First-principles data

crystal; space group; system; method; result
Bi₂O₂Te; I4/mmm; (101) face, 3.8-Å-thick slab; PBE+D4; calculated min. direct gap 1.448 eV
La3LuO6; Cm; neutral La vacancy (site 3 of 3), 30-atom cell, from the pure elements; LDA; energy of formation 12.8 eV